Simulation summary

Within PET-OMat-S (machine-learned potential), Ca6Ni2PdIn3 (Cmmm) (remark: doubtful: it relaxed to a cell whose proportions differ from the given one's by over 8%) is found to have a GH of 19.85 GPa, a VRH Young's modulus of 51.04 GPa, a max. Γ phonon freq. (computed cell) of 210.3 cm⁻¹, a formation energy referenced to the P4/mmm phases of Ca2PdIn and Ca2NiIn of 7.687 meV/atom, a Poisson's ratio from the Hill-averaged bulk and shear moduli of 0.286 and a polycrystalline longitudinal elastic wave velocity vl of 3.820 km s⁻¹.

Within DFT-PBEsol, In4PSb3 (P-43m, cubic) is found to have a GH of 21.19 GPa, a VRH Young's modulus of 55.29 GPa, a max. Γ phonon freq. (computed cell) of 273.8 cm⁻¹, a formation energy referenced to the F-43m phases of InP and InSb of 33.18 meV/atom, a Poisson's ratio from the Hill-averaged bulk and shear moduli of 0.305 and a calculated Vickers hardness (empirical relation) of 3.199 GPa.